First-principles data

We ran PET-MAD-S 1.6 (machine-learned potential) on NbRe3 (P42/mmc) and found that its volume is 15.6 Å³/atom.
We ran HSE06 on TiTaSi (P4/nmm) and found that its volume is 16.4 Å³/atom.